HSE06 gives an ultrathin sheet of TlInI₂ (remark: doubtful) an electron affinity χ of 2.42 eV.